According to HSE12s, Hf2NiGa3 [R-3m, No. 166] has a computed energy gap of 0.0 eV.

At the r²SCAN level, HfSi2GeO8 [Cmm2, No. 35] (at 3 GPa) shows a cell parameter a of 6.087 Å, a b-axis lattice constant of 6.296 Å, a lattice constant c of 5.771 Å, a crystal density of 6.536 g/cm3, an average nearest-neighbor distance of 1.811 Å and a shortest Si nearest-neighbour distance of 1.756 Å.

At the r²SCAN level, In4NSb3 [Cm, No. 8] shows a volume per atom of 29 Å3/atom.

According to optB86b-vdW, In4SSe3Te2 [R3m, No. 160] has a computed energy gap of 0.0 eV.

According to PBEsol, ZrIrCu [Cmcm, No. 63] has a lowest optical-branch frequency at the BZ center (negative for an imaginary mode) of 93.36 cm^-1.

At the PBEsol level, SiWO5 [C2/c, No. 15] shows a θ_D from the mean sound velocity of 442.2 K.

According to PET-OMAD-S (machine-learned potential), YVS4 [I41/a, No. 88] has a lowest optical-branch frequency at the BZ center (negative for an imaginary mode) of 60.62 cm^-1.

According to HLE16, Rb3Ag3Sb2 [R-3m] has a harmonic average of the effective mass of holes over crystal directions of 1.079 m₀.

According to PET-MAD-S 1.6 (machine-learned potential), ordered Ba2.5Sr0.5Zn [I4/mmm, No. 139] has a ΔH_f of -0.1 eV atom⁻¹.

At the PBEsol level, CaMgHf2O6 [Imm2] shows a harmonic average of the effective mass of holes over crystal directions of 1.002 m₀, a Voigt–Reuss–Hill shear modulus of 89.71 GPa, a Young's modulus (Voigt–Reuss–Hill average) of 230.2 GPa, a Poisson's ratio (Voigt–Reuss–Hill average) of 0.283 and a longitudinal sound velocity v_l (polycrystalline) of 6.473 km/s.

According to PET-OMat-S (machine-learned potential), VMn3Ge2C2 [P3m1, No. 156] has a C44 of 75.56 GPa, a Poisson's ratio (Voigt–Reuss–Hill average) of 0.306, a longitudinal sound velocity v_l (polycrystalline) of 6.101 km/s, a polycrystalline transverse sound velocity of 3.226 km/s and a θ_D from the mean sound velocity of 477.6 K.

According to PBEsol, NaBrF2 [P63/mmc, No. 194] (-1.5% strain along the [0001] axis, no transverse cell relaxation) has a static dielectric constant ε_0 of 6.

According to LDA, AgCuGa2SeSTe2 [P1, No. 1] has a volume per atom of 24 Å3/atom.

According to r²SCAN, BaAu2Ga2 [I4/mmm, No. 139] (uniaxially strained by +1.5% along [001]) has a near-Fermi-level density of states (DOS, window half-width ≈ 0.2 eV) of 0.530 states/eV per atom, a strain energy per atom of 0.691 meV/atom and a uniaxial normal stress (compression negative) of 0.586 GPa.

According to HSE06, ordered Cd0.25Hg0.75Se [Pm-3m, No. 221] has a volume per atom of 23 Å3/atom.

At the PBEsol level, InAlPSb [R3m, No. 160] (lattice parameters set to GaAlPSb values) shows a computed energy gap of 0.0 eV.

At the PBEsol level, Cs2LiIrCl6 [P-3m1, No. 164] shows a ΔH_f of -1.5 eV atom⁻¹.

At the HSE06 level, BAlPSb [R3m, No. 160] (remark: doubtful: it includes the strain energy of another functional's geometry) shows a ΔH_f of -0.2 eV atom⁻¹.

At the LDA level, Co4SbAs3S4 [P1, No. 1] shows a volume per atom of 14 Å3/atom.

According to HSEsol, tetragonal barium peroxide [I4/mmm, No. 139] ((110) biaxial strain, ε = -1.5%) has a computed E_g (direct) of 3.592 eV.

At the PBEsol level, hcp ruthenium (uniaxially strained by +3% along [11-20]) shows a near-Fermi-level density of states (DOS, window half-width ≈ 0.2 eV) of 0.798 states/eV per atom, a mean Fermi velocity ⟨v_F⟩ of 6.493 10⁵ m/s, a strain energy per atom of 18.29 meV/atom and a uniaxial normal stress (compression negative) of 14.05 GPa.

According to r²SCAN, Mg2Hg2Se3Te [R3m, No. 160] ((11-20) plane strained biaxially by +2%, remaining dimensions unchanged) (remark: without LO-TO splitting) has a highest optical phonon frequency at Γ of 297 cm^-1.

At the r²SCAN level, In2GaAlSb2P2 [P1, No. 1] (remark: doubtful) shows a static dielectric constant ε_0 of 14.

According to HSE06+D3(BJ), Sc2SiGeS6 [R3, No. 146] (lattice parameters set to Sc2SiGeSe6 values) has a computed energy gap of 2.1 eV.